Calculations on Pd1 Rh1 Ti2 in P4/mmm with r2SCAN yield a R at λ = 450 nm of 48 %, a R at λ = 550 nm of 50 %, a R at λ = 633 nm of 55 % and a R at λ = 650 nm of 56 %.